Simulation summary

## CrLiSe2, (11-20)-oriented film, about 7 Å thick ({110} on the underlying cubic axes), with Na for the outermost Li
DFT (PBEsol) results
DOS near E_F (about ±0.2 eV): 0.399 states/eV per atom
spin polarization near E_F: 100 %
maximum spin magnetic moment on a single atom: 2.988 μB

## Fe2VSc in P4/mmm
r2SCAN+rVV10 results
DOS near E_F (about ±0.2 eV): 0.465 states/eV per atom

## Sn2SrGe2 in P-3m1
MS0 results
DOS near E_F (about ±0.2 eV): 0.256 states/eV per atom

## Al2Ti in Pmmn, (100) facet, 4.6 Å film
DFT (PBEsol) results
DOS near E_F (about ±0.2 eV): 1.078 states/eV per atom

## La2CaAs2 in P4/mbm, (100) facet, 12.0 Å film
hybrid DFT (HSE06) results
DOS near E_F (about ±0.2 eV): 0.294 states/eV per atom

## Zn4AuHf in P6/mmm, (11-20) facet, 8.6 Å film
r2SCAN+D3(BJ)+SOC results
DOS near E_F (about ±0.2 eV): 0.441 states/eV per atom

## InAgSr in P-62m, (10-10) facet, 20.2 Å film
EV93 results
DOS near E_F (about ±0.2 eV): 0.585 states/eV per atom

## Co2ZrY in P4/mmm, (110) facet, 6.8 Å film
DFT (r2SCAN) results
DOS near E_F (about ±0.2 eV): 0.836 states/eV per atom
spin polarization near E_F: -19.11 %

## InCaAs in P4/nmm, (110) facet, 11.7 Å film
WC results
DOS near E_F (about ±0.2 eV): 0.270 states/eV per atom

## TiHf2Te6 in R-3, 2D form, 1 layer
rMS-RPBEl results
remark: doubtful: the k-mesh, or the interpolation on it, may be too coarse
DOS near E_F (about ±0.2 eV): 0.381 states/eV per atom

## HfZrSi2 in P4/mmm, (110) surface, 13.3 Å film
DFT (r2SCAN) results
remark: doubtful
DOS near E_F (about ±0.2 eV): 0.280 states/eV per atom

## Zr5RhZn4 in P4/mmm, (110) surface, 9.4 Å film
DFT (LDA) results
DOS near E_F (about ±0.2 eV): 1.005 states/eV per atom

## CoIr2, (110)-oriented film, about 9 Å thick ({100} on the underlying cubic axes)
WC results
DOS near E_F (about ±0.2 eV): 1.325 states/eV per atom
spin polarization near E_F: -14.80 %
maximum spin magnetic moment on a single atom: 1.201 μB

## NiPt2Co in R-3m, (11-20) facet, 6.7 Å film
hybrid DFT (HSE06) results
DOS near E_F (about ±0.2 eV): 0.274 states/eV per atom
spin polarization near E_F: 18.34 %
maximum spin magnetic moment on a single atom: 2.439 μB

## CsO3 in P21/c, (010) surface, 9.0 Å film
DFT (LDA) results
remark: doubtful: the cell's symmetry or starting geometry may have kept it from a lower structure
DOS near E_F (about ±0.2 eV): 0.667 states/eV per atom

## TaHf2VC4 in R-3m, (11-20) facet, 4.7 Å film
DFT (r2SCAN) results
DOS near E_F (about ±0.2 eV): 0.453 states/eV per atom